Simulation summary

According to PBEsol, the (112̄0) facet of Sc₂InSe (P6₃/mmc) (5.4-Å-thick slab) has a calculated band gap of 0.00 eV.
At the HISS+SOC level, a sheet of MgSn2O3 (Pmm2) (1 layer) shows a calculated band gap of 3.68 eV.
At the rVV10 level, the (110) surface of monoclinic AlNbO4 (C2/m) (7.2 Å film) shows a calculated band gap of 3.84 eV.
According to vdW-DF2, Ni₆Au₂Sn₇Pb₅ (Pm) has a calculated band gap of 0.00 eV.
At the HSE06 level, a (101) slab of NiCuIn₄ (~7 Å thick ({111} of the parent cubic lattice), outermost In replaced by Sn) shows a calculated band gap of 0.00 eV.
At the HSEsol+SOC level, the (101̄0) facet of Sc₆RuP₂ (P6̄2m) (18.5-Å-thick slab) shows a calculated band gap of 0.00 eV.
At the HSE12s level, a (0001) slab of Ni₂Sn₃ (about 12 Å thick, with indium in place of the outermost tin) shows a calculated band gap of 0.00 eV.
At the optB88-vdW level, the (110) surface of VIr8 (I4/mmm) (11.4 Å film) shows a calculated band gap of 0.00 eV.
At the HSE06 level, the (112̄0) facet of YScCTe (P6₃mc) (9.2-Å-thick slab) shows a calculated band gap of 0.99 eV.
According to HISS, the (11-20) surface of Pt3Pd2Zn4 (P-3m1) (8.5 Å film) has a calculated band gap of 0.00 eV.
At the vdW-DF2 level, a (0001) film of Mn2Ga2Sn (about 15 Å thick (on the ordered crystal's own axes), with Al for the outermost Ga) shows a calculated band gap of 0.00 eV.
According to HSE06, the (010) facet of PtAg₃ (C2/m) (8.5-Å-thick slab) has a calculated band gap of 0.00 eV.